r2SCAN predicts that a (010) slab of orthorhombic Ga<sub>3</sub>NAsSb in Imm2, No. 44 (slab thickness = 5.9 Å) has a mean distance to the nearest neighbour of 2.213 Å, a distance between the film's outermost nuclei of 4.829 Å and a shortest distance between two atoms of 1.913 Å.

PBEsol predicts that triclinic Be<sub>2</sub>Si<sub>2</sub>PSbAs<sub>2</sub> in P1, No. 1 (remark: doubtful: the gap is so narrow that the bands may be inverted) has a hole mass (harmonic mean over directions) of 0.243 m_e.